DFT results

formula & symmetry & method & remark & energy of mixing from Sn3Ge5 and Sn3Si5 in the Cm structure [meV/atom] \\
\hline
Sn3Si3Ge2 & Cm & GGA-PBEsol & doubtful: it includes the strain energy of another functional's geometry & 11.91 \\